DFT results

Task: estimate the HSE06 on r2SCAN geometries result for a Ga atom (bonded to 4 O; 3.16 Å from the defect) at an O vacancy holding two H (charge +2; as one H on metal and a hydroxyl; the missing O was bonded to 2 In, 1 Ga and 1 Zn; nearest metals Ga at 1.7 Å, Zn at 2.2 Å, In at 2.3 Å, In at 2.3 Å and In at 3.7 Å) in InGaZnO$_{4}$ (amorphous, quench rate = 270 K/ps) (remark: such values missed their lab check; a learned potential made the glass).
Answer: ⁷¹Ga C_Q -7.9 MHz